Computed values

SbP$_3$ (R3) / PET-OMat-S (machine-learned potential) / cell volume per atom 23 Å3/atom
VCu$_2$ (P6/mmm), (10$\bar{1}$1) facet, d$_{slab}$ = 10.0 Å / r2SCAN meta-GGA (remark: doubtful) / mean nearest-neighbour distance 2.308 Å / shortest interatomic distance 2.041 Å
Cu2ZnGeSe4 (Fmm2) / HSE06 hybrid DFT / computed energy gap 0.8 eV [measured: Cu2ZnGeSe4 (phase not stated): band gap 1.63 eV (direct)]
KCuH$_2$ (C2/m), neutral missing copper atom ($\mathrm{v_{Cu}}$), cell size N$_{atoms}$ = 32 / HSE06 hybrid DFT (remark: doubtful: a missing or small moment may come from starting with too little spin, or none) / computed largest gap near E$_F$ 1.958 eV / computed energy of the lowest unoccupied state relative to the highest occupied state 0.000 eV / total spin moment per cell 0.000 Bohr magnetons / largest atomic spin magnetic moment 0.000 Bohr magnetons
Ag2PO4 (Fddd), (001) surface, 5.9 Å film / DFT-LDA / density of states within about 0.2 eV of the Fermi energy 0.491 states/eV per atom
ZrNiCuAl (P$\bar{3}$m1), neutral zirconium-on-copper antisite ($\mathrm{Zr_{Cu}}$), 32-atom supercell, referenced to the pure elements / AM05 (remark: doubtful: it includes the strain energy of another functional's geometry) / E$_f$ 2.5 eV
Mg$_2$ZrAgAuGa$_2$ (P2/m) / LAK / density of states within about 0.4 eV of the Fermi energy 0.394 states/eV per atom
ordered Ta$_{0.5}$Nb$_{0.5}$ (R$\bar{3}$m) / HISS / computed energy gap 0.0 eV
Sc$_3$AgIn$_2$ (P$\bar{3}$m1) / PET-OMat-S (machine-learned potential) / cell volume per atom 22 Å3/atom
ordered Ba$_{0.5}$Sr$_{0.5}$F, (11$\bar{2}$0)-oriented slab, slab thickness of about 9 Å, indexed in the ordered cell, Ba atoms nearest the surface replaced with Ra / DFT (PBEsol) / electron work function 2.2 eV
HfS$_2$ (hafnium(IV) sulfide) (R$\bar{3}$m) / HSEsol / electron effective mass m* 0.47 m0
Zr6Al2P (P-62m) / MACE-MPA-0 (machine-learned potential) / elastic stiffness c44 67.69 GPa / Poisson's ratio (Hill) 0.294 / polycrystalline longitudinal sound velocity 5.420 km s⁻¹ / transverse sound velocity v$_t$ of the polycrystalline aggregate 2.928 km s⁻¹ / Debye temperature from elastic wave velocities 358.7 K
NaN3 (R-3m), O substituting for N (4-fold site), 1 in 39 / r2SCAN+D3(BJ)-ATM (remark: doubtful: the cell's symmetry or starting geometry may have kept it from a lower structure) / substitutional energy 1.1 eV
Ti$_2$V$_2$CN$_3$ (R$\bar{3}$m), oxygen at the nitrogen position ($\mathrm{O_{N}}$) (next to 6 V), substituted fraction x = 1/12 / MS-B86bl / density of states within about 0.4 eV of the Fermi energy 0.424 states/eV per atom
ordered Ba$_2$Si$_{0.5}$Ge$_{0.5}$ (R$\bar{3}$m) / r2SCAN meta-GGA / cell parameter a 5.664 Å / c lattice constant 27.71 Å / density ρ 4.205 g/cm³ / mean nearest-neighbour distance 3.462 Å / shortest interatomic distance 3.458 Å
PtAg$_3$ (R$\bar{3}$m), (11$\bar{2}$0) facet, d$_{slab}$ = 7.0 Å / DFT (PBEsol) (remark: doubtful) / density of states within about 0.2 eV of the Fermi energy 0.438 states/eV per atom
AuCu (Pm$\bar{3}$m), cadmium at the gold position ($\mathrm{Cd_{Au}}$), substituted fraction x = 1/16 / r2SCAN+SOC / density of states within about 0.4 eV of the Fermi energy 0.275 states/eV per atom
Y$_3$NiAl$_3$ (P$\bar{1}$), copper at the nickel position ($\mathrm{Cu_{Ni}}$), substituted fraction x = 1/4 / DFT-LDA (remark: doubtful: it includes the strain energy of another functional's geometry) / substitutional energy 0.6 eV
Rb5Cl4I (C2/m), (100) surface, 13.6 Å film / HSE12s / electron affinity (EA) 1.0 eV
LaCr$_2$P$_2$ (I4/mmm), (1 0 1) facet, d$_{slab}$ = 7.1 Å / HSE03 / density of states within about 0.2 eV of the Fermi energy 0.327 states/eV per atom / spin polarization near E$_F$ -5.23 % / largest atomic spin magnetic moment 3.360 Bohr magnetons
HfPTe (C2/m), neutral phosphorus interstitial ($\mathrm{P_{i}}$), 30-atom supercell, referenced to the pure elements / r2SCAN meta-GGA / E$_f$ 3.1 eV
InAl$_4$As$_2$Sb$_3$ (Cm) / r2SCAN+SOC / directionally averaged hole effective mass (harmonic mean) 0.188 m0
Ti$_2$RhSi$_2$ (P4/mbm), neutral silicon-on-rhodium antisite ($\mathrm{Si_{Rh}}$), cell size N$_{atoms}$ = 30 / HSE06 hybrid DFT / density of states within about 0.4 eV of the Fermi energy 0.434 states/eV per atom
Ti3Pd5 (P4/mmm), Hf substituting for Pd (next to 9 Pd and 5 Ti), 1 in 20 / HISS / density of states within about 0.4 eV of the Fermi energy 0.456 states/eV per atom